Computed values

[r2SCAN+rVV10] MnNiSe2 [P-4m2] (remark: doubtful: it relaxed to a cell whose proportions differ from the given one's by over 8%): lowest zone-centre optic mode frequency (negative when imaginary) = 76.25 1/cm
[r2SCAN] Ta3MoCo2 [Fmm2]: e-ph coupling constant = 0.608, electron mean free path at 300 K = 2.664 nm
[LDA] SrRuTeO6 [P312], -2.4% uniaxial strain along [0001]: total magnetic moment per atom = 0.22 Bohr magnetons per atom
[MACE-MPA-0 (machine-learned potential)] AlNi2Pt2 [C2/m]: lowest zone-centre optic mode frequency (negative when imaginary) = 96.53 1/cm
[r2SCAN+SOC] Ag2Cl6SnSr [R3] (remark: doubtful): mh* (harmonic average over directions) = 1.738 m₀
[rVV10] Ga3Ge3S2Sb3Se [P31m], [11-20] axis strained uniaxially by -2%: cell volume per atom = 27.0 Å³ per atom
[GFN1-xTB (tight binding)] AlGa3NP3 [Pmm2]: lowest zone-centre optic mode frequency (negative when imaginary) = 76.73 1/cm
[HSE06] T′-lanthanum cuprate [I4/mmm]: ΔEf = -2.67 eV/atom
[sX-LDA] B3 beryllium sulfide, +2% (110) biaxial strain, out-of-plane dimension fixed: theoretical energy gap = 3.54 eV [lab value: unstrained BeS (F-43m): band gap 5.5 eV]
[GAM] CrSi2 [Fddd], +1% biaxial strain in the (001) plane: lowest zone-centre optic mode frequency (negative when imaginary) = 206.5 1/cm
[PBEsol] InNiSi2Y [I-4m2]: lowest zone-centre optic mode frequency (negative when imaginary) = 88.72 1/cm
[PBEsol] Rb2HfFBr5 [I4mm]: lowest zone-centre optic mode frequency (negative when imaginary) = -26.23 1/cm, ⟨ε∞⟩ = 3.171, isotropically averaged refractive index n(λ → ∞) = 1.781, signed birefringence (nε − nω) = -0.088
[PET-OMAD-S (machine-learned potential)] NaHClBr [Cm]: cell volume per atom = 25.7 Å³ per atom
[TASK] Br4LiNaSr [Cm], under 4 GPa pressure: theoretical energy gap = 6.23 eV
[PET-MAD-S 1.6+D3(BJ) (machine-learned potential)] InScO3 [R32]: lowest zone-centre optic mode frequency (negative when imaginary) = 170.4 1/cm, isotropic average of the lattice thermal conductivity tensor at 300 K = 11.86 W/mK, κL (⊥ c, 300 K) = 11.32 W/mK, lattice contribution to the c-axis thermal conductivity at 300 K = 12.92 W/mK, average κL at 300 K (isotopically pure) = 11.86 W/mK
[r2SCAN] Pt2RuZn [I-4m2]: density of states within about 0.2 eV of the Fermi energy = 0.924 states/eV per atom, avg. Fermi velocity vF = 2.079 10⁵ m/s, ħω_p (directional average) = 2.964 eV, intraband plasma energy for polarisation parallel to the basal plane = 3.053 eV, intraband plasma energy for polarisation parallel to the c axis = 2.777 eV, bulk resistivity × MFP, directional mean = 16.76 10⁻¹⁶ Ω m²